DFT results

[PBEsol] W diffusion along the coincidence interface of Ir(111) with Ti-terminated TiN(111), matched at 16:13 surface cells, rotated by 13.9°, TiN strained by 0.8% and 0.8% (remark: the same calculation in r2SCAN missed its lab check; an idealized interface; metastable, as the host can rebuild around the defect): diffusion barrier of the W_IrV_Ir pair along [-101] = 3.16 eV, diffusion barrier of the W_IrV_Ir pair along [1-21] = 3.16 eV